Li₂ZnGeO₄ (Pc) | DFT (r2SCAN) (remark: without LO-TO splitting) | highest-frequency Γ mode without LO–TO splitting 751 1/cm
Al₂Se₂S (Imm2), temperature: 300, mass of: S, mass: 79.0 | Boltzmann equation in r2SCAN, with S's mass set to 79 | average lattice thermal conductivity at room temperature (BTE, r2SCAN) with the atomic mass of one element changed 10.74 W/(m·K) | maximum directional κ_L at room temperature from the r2SCAN phonon Boltzmann transport equation with one element's mass modified 16.13 W/(m·K) | κ_lat along the lowest-conductivity axis (T = 300 K, BTE, r²SCAN, mass of one atomic species changed) 7.36 W/(m·K) | lattice thermal conductivity anisotropy κ_max/κ_min at room temperature with one element's mass changed (BTE, r2SCAN) 2.19 | isotopically pure average lattice thermal conductivity at room temperature (r2SCAN, BTE, one element's mass changed) 11.14 W/(m·K) | r²SCAN BTE mode-averaged phonon linewidth normalized by frequency at room temperature with mass substitution on one element 0.87 %
sodium zinc sulfide (Na₄Zn₃S₅) (C2) | DFT (r2SCAN) | volume per atom 20.8 Å3/atom
TiSn2 (Fddd) | DFT (r2SCAN) | ΔE_f -0.21 eV per atom
V2AgN (P63/mmc) | DFT (r2SCAN) | highest magnetic moment on any atom 0.64 μ_B | saturation magnetisation μ_0M_s 0.00 T | Fermi-level spin polarization magnitude 0.00 % | energy gain of the FM state over the most stable alternative spin configuration -12 meV per magnetic atom
LaTeF (P63/mmc) | r2SCAN, on the structure from r2SCAN | optical relative permittivity at the r²SCAN level 7.10
Nb₁₅MoO₄₀F (C2) | DFT (r2SCAN) | ρ 4.49 g cm⁻³ | formation energy with respect to competing phases 16 meV/atom | cohesive energy 6.64 eV per atom; vs experiment: density 4.48 g/cm³ (directly measured)
manganese boride (MnB₄) (Pnnm) | DFT (r2SCAN) | highest magnetic moment on any atom 0.73 μ_B